{"formula": "monoclinic RhSr4SbO8", "sg": "#12", "case": "+2.25% uniaxial strain along [010]", "xc": "PET-MAD-S 1.6 (machine-learned potential)", "ΔE vs. the undeformed cell [meV per atom]": 4.991, "uniaxial stress (tension positive) [GPa]": 4.798}
{"formula": "monoclinic Al2LaNaAs2", "sg": "#6", "xc": "PET-OMAD-S (machine-learned potential)", "heat of formation [eV/atom]": -0.48}
{"formula": "trigonal CdSiN2", "sg": "#156", "case": "at 10 GPa", "xc": "DFT-PBE", "calculated Eg [eV]": 0.00}
{"formula": "hexagonal ordered Si0.5Ge0.5", "sg": "#194", "xc": "MACE-MPA-0 (machine-learned potential)", "Voigt–Reuss–Hill shear modulus [GPa]": 21.51, "modulus of elasticity (Hill average) [GPa]": 59.01, "relative energy E_rel (reference: Pmm2 structure) [meV per atom]": 334.1}
{"formula": "Sn", "sg": "P63/mmc", "case": "-0.8% biaxial strain in the (11-20) plane", "xc": "vdW-DF-cx", "mean density of states in a window of roughly ±0.2 eV centred on EF [states/eV per atom]": 0.038, "ΔE vs. the undeformed cell [meV per atom]": 1.092, "mean in-plane stress σ∥ (positive = tensile) [GPa]": -0.639}
{"formula": "monoclinic CrNaO2", "sg": "#12", "xc": "DFT-PBE", "lattice parameter a [angstrom]": 5.130, "lattice parameter b [angstrom]": 3.016, "unit cell dimension c [angstrom]": 5.650, "ρ [g/cc]": 4.274, "⟨dNN⟩ [angstrom]": 2.110, "angle β between the conventional lattice vectors a and c [deg]": 108.0}
{"formula": "trigonal MoWSeTe3", "sg": "#156", "case": "at 1 GPa", "xc": "DFT (LDA)", "calculated Eg [eV]": 0.37}
{"formula": "tetragonal TaScO4", "sg": "#88", "xc": "MACE-MPA-0 (machine-learned potential)", "heat of formation [eV/atom]": -3.29}